r2SCAN+rVV10 run on MgCdCl4 (C2/m) finished: formation energy relative to the convex hull = 10 meV per atom, energy of cohesion = 3.22 eV/atom, D_calc = 3.29 g/cm3
r2SCAN run on Zr2Bi (Cmcm) finished: small-sphere absorption in water over the 400–700 nm range = 12 μm²/μm³, small-sphere absorption in water over the 700–1350 nm range = 4.7 μm²/μm³
r2SCAN run on ScMgNi4 (F-43m) finished: principal component of the electric field gradient at the scandium site = 0.00 ×10²¹ V/m², principal component of the electric field gradient at the magnesium site = 0.00 ×10²¹ V/m², principal component of the electric field gradient at the nickel site = -2.51 ×10²¹ V/m², η of the EFG at Ni = 0.00, abs(CQ) for Ni = 9.82 MHz, frequency of the uppermost Ni NQR line = 4.91 MHz
r2SCAN run on Y8ZnAl2 (C2/m) finished: bulk modulus −V(∂P/∂V) = 46.1 GPa
r2SCAN run on Ag3SbS4 (I-42m) finished: Ag 4d electron count per atom (filled states) = 9.8, occupied Ag 4d band center relative to the valence band maximum = -3.13 eV, Sb 5s electron count per atom (filled states) = 1.4, occupied Sb 5s band center relative to the valence band maximum = -11.06 eV, Sb 5p electron count per atom (filled states) = 2.4, S 3p electron count per atom (filled states) = 4.8
r2SCAN+rVV10 run on HgPaSnI6 (P-31c) finished: principal component of the electric field gradient at the tin site = -1.50 ×10²¹ V/m², η of the EFG at Sn = 0.00, principal component of the electric field gradient at the iodine site = -17.5 ×10²¹ V/m², η of the EFG at I = 0.83, abs(CQ) for I = 291 MHz, frequency of the uppermost I NQR line = 79.3 MHz
r2SCAN+rVV10 shifted to the HSE06 gap run on Rb3Pm2HoSe6 (C2/m) (remark: 4f levels left out) finished: photon energy hν at the 1 per micron onset of direct absorption = 3.33 eV, calculated energy difference ΔE (absorption onset minus band gap) = 0.66 eV, photon energy hν at the 10 per micron onset of direct absorption = 3.44 eV, 589 nm absorption coefficient due to k-conserving transitions = 0.00 per μm, theoretical maximum power conversion efficiency of a 0.5 μm thick solar cell from direct absorption = 1.7 %
r2SCAN shifted to the HSE06 gap run on Li3DyEr2S6 (C2/m) finished: index of refraction at 589 nm for light polarized perpendicular to the ab-plane = 2.36, nb(589 nm) = 2.47, na(589 nm) = 2.47
r2SCAN run on LiYGe2O6 (C2/c) finished: calculated energy band gap = 4.43 eV
r2SCAN shifted to the HSE06 gap run on CsCrTeO6 (P312) finished: calculated energy difference ΔE (absorption onset minus band gap) = 0.07 eV, photon energy hν at the 10 per micron onset of direct absorption = 3.64 eV, 589 nm absorption coefficient due to k-conserving transitions = 0.00 per μm, theoretical maximum power conversion efficiency of a 0.5 μm thick solar cell from direct absorption = 5.6 %
r2SCAN run on La5Al (Cmmm) finished: average Bader volume of La = 32.3 Å3, average Bader volume of Al = 36.0 Å3
HSE06 run on SrDy2S4 (Pnma) (remark: 4f levels left out) finished: calculated energy band gap = 2.69 eV
r2SCAN run on Pd3PtAg4 (Immm) finished: D(EF) = 0.47 per eV per atom
r2SCAN run on Cu5PS4Cl2 (Amm2) finished: calculated energy band gap = 1.60 eV
r2SCAN run on Sc3PtCu2In3 (P-62m) finished: In 5s electron count per atom (filled states) = 1.2, occupied In 5s band center relative to the Fermi level = -6.04 eV, In 5p electron count per atom (filled states) = 2.6, occupied In 5p band center relative to the Fermi level = -2.69 eV
r2SCAN+rVV10 shifted to the HSE06 gap run on Pb2SiSe4 (P2_1/c) finished: refractive index at 589 nm at 8° to the c axis = 3.24, nb(589 nm) = 3.29, index of refraction at 589 nm approximately perpendicular to the bc-plane = 3.36
r2SCAN run on Lu2Ni3Si5 (Ibam) finished: C44 = 96.7 GPa, C55 = 76.9 GPa, C66 = 100 GPa
r2SCAN run on FeIrAs6 (C2/m) finished: shortest Fe–As distance = 2.37 Å, shortest Ir–As distance = 2.43 Å
r2SCAN run on Mo3MnB4 (Pmm2) finished: rigidity modulus = 202 GPa, Young modulus = 491 GPa, transverse contraction ratio = 0.22, D_calc = 8.07 g/cm3, bulk modulus −V(∂P/∂V) = 290 GPa, universal anisotropy index A^U = 0.07
r2SCAN run on La2PdPt3Al4 (P-4m2) finished: Re(ε) at 633 nm = -7.2, imaginary part of the dielectric constant at a wavelength of 633 nm = 12
r2SCAN run on Li6Ag5Zn (C2/m) finished: reflectance at 450 nm = 82 %, reflectance at 550 nm = 83 %, reflectance at 633 nm = 86 %, reflectance at 650 nm = 87 %
r2SCAN run on Zr4Rh3Pt (Pm) finished: unscreened Drude plasma frequency ħω_p = 3.14 eV, lowest principal unscreened plasma frequency = 2.93 eV, energy of the lowest plasmon mode = 14.50 eV, solar energy absorption of an opaque layer = 45 %, T_vis of a 10 nm film = 22 %, hyperbolic bandwidth = 0.00 eV
r2SCAN run on Ba2MgIn3Al4 (P-4m2) finished: D_calc = 4.70 g/cm3
r2SCAN+rVV10 run on In3Se4 (C2/m) finished: T_vis of a 10 nm film = 46 %, hyperbolic bandwidth = 0.42 eV, average interband contribution to Im(ε) in the 800–2500 nm range = 4.1
r2SCAN run on Y5Ni2Au2 (Cmce) finished: hyperbolic bandwidth = 0.00 eV, average interband contribution to Im(ε) in the 800–2500 nm range = 42
r2SCAN run on Pd2CuAl (Fm-3m) finished: small-sphere absorption in water over the 400–700 nm range = 29 μm²/μm³, small-sphere absorption in water over the 700–1350 nm range = 5.1 μm²/μm³
HSE06 run on Ca2CoReO6 (P21/c) finished: calculated energy band gap = 1.16 eV
r2SCAN+rVV10 run on C12H21NO (P-1) finished: hole effective mass at 2 degrees from the crystallographic a direction = 6.6 m_0, mh* (3° from c*) = 45 m_0
r2SCAN run on Zr9Ni11 (I4/m) finished: Zr 4d PDOS at EF (states/eV/Zr atom) = 0.66, Ni 3d PDOS at EF (states/eV/Ni atom) = 0.33
r2SCAN run on CsNbWO6 (Imma) finished: abs(CQ) for Nb = 47.5 MHz, frequency of the uppermost Nb NQR line = 7.75 MHz, principal component of the electric field gradient at the tungsten site = 14.6 ×10²¹ V/m², η of the EFG at W = 0.52
r2SCAN run on Sc2TiPt9 (P4/mmm) finished: minimum Pt–Pt interatomic distance = 2.75 Å, shortest Ti–Pt distance = 2.75 Å, shortest Sc–Pt distance = 2.80 Å
r2SCAN run on Ag2Ga5 (R-3m) finished: Im ε_inter at ħω = 3 eV = 7.7, Im ε_inter at ħω = 5 eV = 2.0